Calculated properties

According to DFT-PBEsol, the Y-Pd-Ag compound Y3PdAg2 (P4/mmm, tetragonal) (at 0.5 gigapascals) (remark: without LO-TO splitting) has a top optical phonon of 166 cm⁻¹.

According to DFT-r2SCAN, Li2TlAsI6 (R-3) (-1% uniaxial strain along [0001]) has an energy relative to the unstrained cell of 0.148 meV/atom and a uniaxial stress, positive in tension of -0.129 GPa.

According to DFT-PBEsol, HgSb2Te2Cl2 (C2/m, monoclinic) has a bulk modulus of 20 GPa.

At the DFT (LDA) level, NbCoSi (F-43m) (+4.5% uniaxial strain along [111], other dimensions held) shows a computed band gap of 0.84 eV.

At the DFT-r2SCAN level, YH2S2Cl (P2_1/m, monoclinic) shows a volume of 19.0 Å³ per atom.

At the PET-MAD-S 1.6 (machine-learned potential) level, CsBiSeTe (R3m) shows a bulk modulus of 28 GPa.

At the DFT-HSE06 level, Al4GaP2As3 (I-4m2, tetragonal) shows a computed smallest direct gap of 2.263 eV.

According to MACE-MPA-0 (machine-learned potential), HgZn3S4 (mercury zinc sulfide) (Cm, monoclinic) has a volume of 21.8 Å³ per atom.